Simulation summary

When a layer of atomic O on the ferromagnetic Co(0001) surface (O areal density 4.2 atoms nm⁻²) is calculated with BEEF-vdW on rescaled rev-vdW-DF2 geometries (remark: the same calculation in rev-vdW-DF2 missed its lab check on pure metals), the mean adsorption energy per O atom (O taken from gaseous H2O minus H2, negative if exothermic) is -0.12 eV.